Computed values

compound, case, functional, remark, result
c-Si, "(Pt(Si) + F(i)) complex, net spin 1 μB at charge 0 and 0 μB at charge -1, in a metastable form at charge -1", DD-r2SCAN, such values missed their lab check, "optical ionization energy (vertical) for electron detrapping from charge -1 0.31 eV; vertical luminescence energy for valence-band hole capture, initial defect charge -1 0.84 eV; Franck-Condon photoionization energy for hole release from charge 0 1.10 eV"
the reaction N(CH3)2* → CH3NCH2* + H* on Si-terminated NbSi2(10-12) precovered with 5.9 N per nm², 1.53 nm² cell, harmonic transition-state theory on RPBE//rev-vdW-DF2, "the surface itself rearranges; the layer has a lower arrangement that the search missed; the barrier may be too low, as DFT didn't follow the whole path", "log10(k1/s⁻¹), forward step, T = 200 °C 3.2; log10(k1/s⁻¹), forward step, T = 300 °C 5.1; log10(k1/s⁻¹), forward step, T = 400 °C 6.3"